Computed values

Rb2ZrF6 (rubidium hexafluorozirconate) in P-3m1 by r²SCAN+rVV10 -> G-modulus 17 GPa, Young's modulus (Y) 44 GPa
BaAgSn in P63/mmc by r²SCAN -> G-modulus 12 GPa, Young's modulus (Y) 33 GPa
ScPd4In3 in P4/mmm, no spin by GGA-PBE -> G-modulus 33 GPa, Young's modulus (Y) 91 GPa
ilmenite-type NiMnO3 by r²SCAN+U -> G-modulus 109 GPa, Young's modulus (Y) 277 GPa
Mg2V2O7 in P-31m by r²SCAN -> G-modulus 42 GPa, Young's modulus (Y) 111 GPa
Sr2Cr(BO3)2 in C2/m by r²SCAN+rVV10 -> G-modulus 42.4 GPa, Young's modulus (Y) 110 GPa
Ca3WO6 (tricalcium tungstate) in R-3 by r²SCAN -> G-modulus 53 GPa, Young's modulus (Y) 138 GPa
ZnRu2Se4S in Pca21 by r²SCAN -> G-modulus 79 GPa, Young's modulus (Y) 195 GPa
Ba2InGaO5 in Imma by r²SCAN -> G-modulus 54 GPa, Young's modulus (Y) 139 GPa
monoclinic sodium azide by r²SCAN+rVV10 -> G-modulus 13 GPa, Young's modulus (Y) 33 GPa
Y2AlSi2 in Immm by r²SCAN -> G-modulus 63 GPa, Young's modulus (Y) 155 GPa
LiAlH4 (LAH) in P-42c by r²SCAN -> G-modulus 4 GPa, Young's modulus (Y) 9 GPa
YAuGe in Imm2 by r²SCAN -> G-modulus 54 GPa, Young's modulus (Y) 137 GPa
VRe3B2 in Fmm2 by r²SCAN -> G-modulus 178 GPa, Young's modulus (Y) 461 GPa
CaInGe in P63/mmc by r²SCAN -> G-modulus 29 GPa, Young's modulus (Y) 72 GPa
CrB (chromium monoboride) in Pnma by GGA-PBE -> G-modulus 175 GPa, Young's modulus (Y) 440 GPa
HgZnGeSe4 in I-4 by r²SCAN+rVV10 -> G-modulus 19 GPa, Young's modulus (Y) 51 GPa
Tl2WSe4 in Pnma by r²SCAN+rVV10 -> G-modulus 8 GPa, Young's modulus (Y) 20 GPa
ScPd2Ge in Pnma by r²SCAN -> G-modulus 47.1 GPa, Young's modulus (Y) 127 GPa
PrScSi in I4/mmm by GGA-PBE -> G-modulus 41 GPa, Young's modulus (Y) 102 GPa
ZrFe2P2 in Pnma by r²SCAN -> G-modulus 148 GPa, Young's modulus (Y) 363 GPa
TaVCo2 in Fm-3m by r²SCAN -> G-modulus 91 GPa, Young's modulus (Y) 238 GPa
Ti3InB4 in P-6m2 by GGA-PBE -> G-modulus 147 GPa, Young's modulus (Y) 344 GPa
NaCuSnS3 in Cmcm by r²SCAN+rVV10 -> G-modulus 16 GPa, Young's modulus (Y) 44 GPa
BiNbSiO6 in P312 by r²SCAN -> G-modulus 64.7 GPa, Young's modulus (Y) 172 GPa
V3Ir11 in Cmmm by GGA-PBE -> G-modulus 210.1 GPa, Young's modulus (Y) 518 GPa
YAg2In in Fm-3m by GGA-PBE -> G-modulus 23.7 GPa, Young's modulus (Y) 64 GPa
Hf2Zr2In in P21/m by r²SCAN -> G-modulus 52 GPa, Young's modulus (Y) 133 GPa
YCu2C2 in I4/mmm by r²SCAN -> G-modulus 21.4 GPa, Young's modulus (Y) 60 GPa
Re2CoNiSi2 in Cmcm by r²SCAN -> G-modulus 154.1 GPa, Young's modulus (Y) 397 GPa
rock-salt LuBi in Fm-3m by r²SCAN -> G-modulus 40 GPa, Young's modulus (Y) 99 GPa
Ag5Au3Hg4P8 in Pmm2 by r²SCAN+rVV10 -> G-modulus 20 GPa, Young's modulus (Y) 54 GPa